Computed values

According to rVV10, NbZr<sub>3</sub>Se<sub>5</sub>Te<sub>3</sub> [P3m1, no. 156] has an average volume per atom of 27.3 Å^3/atom.